Calculated properties

* Y$_2$Pd$_2$In (P4/mbm, no. 127), lithium substituting for palladium, substituted fraction x = 1/12: PBEsol density of states within about 0.4 eV of the Fermi level 0.612 states/eV per atom
* Zr4C3Si (P63/mmc): PBEsol (remark: doubtful) density of states within about 0.4 eV of the Fermi level 0.217 states/eV per atom
* Ti$_3$Mo$_3$Ge$_2$Si (P31m, no. 157), neutral titanium antisite on the germanium site, 27-atom simulation cell: PBEsol density of states within about 0.4 eV of the Fermi level 0.774 states/eV per atom
* WZn$_6$ (Fm-3m, no. 225), chromium substituting for tungsten, substituted fraction x = 1/4: PBEsol (remark: doubtful) density of states within about 0.4 eV of the Fermi level 0.357 states/eV per atom, net spin moment of the cell 1.71 μB
* AgPdAl$_3$ (P3m1, no. 156): r2SCAN density of states within about 0.4 eV of the Fermi level 0.188 states/eV per atom, energy of mixing from Ag2Al3 and Pd2Al3 in the P-3m1 structure -38.25 meV/atom
* A15 triniobium aluminide, cadmium substituting for aluminum, dopant: Cd, 12.5%: r2SCAN density of states within about 0.4 eV of the Fermi level 1.171 states/eV per atom
* Zr$_2$Co$_6$B (Fm-3m, no. 225), nickel substituting for cobalt, substituted fraction x = 1/24: PBEsol density of states within about 0.4 eV of the Fermi level 0.772 states/eV per atom, spin polarisation near the Fermi level -25.41 %, net spin moment of the cell 8.644 μB, largest spin moment on one atom 0.538 μB
* Hf5ZrRu6 (Cmmm): HISS density of states within about 0.4 eV of the Fermi level 0.123 states/eV per atom
* Ru4Co9Cu (P3m1), Au substituting for Ru (site 4 of 4), 6.25% Au: PBEsol density of states within about 0.4 eV of the Fermi level 1.138 states/eV per atom, spin polarisation near the Fermi level -17.35 %, net spin moment of the cell 47.4 μB, largest spin moment on one atom 1.701 μB
* Zr3Zn3N (Fd-3m): vdW-DF-cx density of states within about 0.4 eV of the Fermi level 0.655 states/eV per atom
* Ni$_4$Pd$_3$Al (Fmmm, no. 69): PBEsol (remark: doubtful) density of states within about 0.4 eV of the Fermi level 1.204 states/eV per atom
* Ti$_4$AlSiN$_2$ (P-6m2, no. 187), neutral nitrogen monovacancy, 32-atom simulation cell: HISS density of states within about 0.4 eV of the Fermi level 0.364 states/eV per atom
* AuInBi (P3m1, no. 156), tin substituting for indium (site 1 of 3), substituted fraction x = 1/12: HSE06 density of states within about 0.4 eV of the Fermi level 0.343 states/eV per atom
* TiPdAu$_6$ (C2/m, no. 12), cadmium substituting for palladium, substituted fraction x = 1/4: r2SCAN density of states within about 0.4 eV of the Fermi level 0.523 states/eV per atom
* Hf$_3$Te$_2$ (I4/mmm, no. 139), copper substituting for hafnium (13-fold site), substituted fraction x = 1/15: r2SCAN density of states within about 0.4 eV of the Fermi level 0.510 states/eV per atom
* Cu2InMnSe4 (I-42m): LDA density of states within about 0.4 eV of the Fermi level 0.370 states/eV per atom, spin polarisation near the Fermi level 65.42 %, largest spin moment on one atom 4.153 μB
* Y2CoAg (P4/mmm), Ni substituting for Co, 1 in 8: LDA density of states within about 0.4 eV of the Fermi level 0.828 states/eV per atom, net spin moment of the cell 0.042 μB, largest spin moment on one atom 0.009 μB
* Rh2Al5 (P63/mmc), Ge substituting for Al (next to 6 Al and 6 Rh), 1 in 20: SCAN density of states within about 0.4 eV of the Fermi level 0.218 states/eV per atom
* Sr$_5$Ag$_3$ (Fmmm, no. 69), lanthanum substituting for strontium (4-fold site), substituted fraction x = 1/20: r2SCAN density of states within about 0.4 eV of the Fermi level 0.728 states/eV per atom
* Ta$_7$Mo (Cmmm, no. 65), hafnium substituting for tantalum (next to 8 Ta), dopant: Hf, 7.14%: PBEsol density of states within about 0.4 eV of the Fermi level 1.213 states/eV per atom
* MgCuIn$_4$ (I4/mcm, no. 140), neutral copper monovacancy, 24-atom simulation cell: mBEEF density of states within about 0.4 eV of the Fermi level 0.337 states/eV per atom
* PtGaSi (P4/nmm), neutral Pt-on-Si antisite, 24-atom cell: r2SCAN density of states within about 0.4 eV of the Fermi level 0.348 states/eV per atom
* Zr5Si3 (Fmmm), Al substituting for Si (9-fold site), 1 in 12: PBEsol density of states within about 0.4 eV of the Fermi level 0.940 states/eV per atom
* AlB$_2$ (aluminium diboride) (P6/mmm, no. 191), oxygen substituting for boron, dopant: O, 2.08%: HSE06 density of states within about 0.4 eV of the Fermi level 0.099 states/eV per atom